Mg2Zn3O5 [I4/mmm]
functional: r2SCAN meta-GGA
volume: 9.6 Å³/atom

NiPt2Au9 [C2/m], +3% biaxial strain in the (001) plane
functional: HSE12
volume: 16.9 Å³/atom

Sn₃GeSe₄ [Cm, no. 8]
functional: r2SCAN meta-GGA
volume: 33.0 Å³/atom

Sc₂S [P3̄m1, no. 164]
functional: SevenNet-l3i5 (machine-learned potential)
volume: 21.0 Å³/atom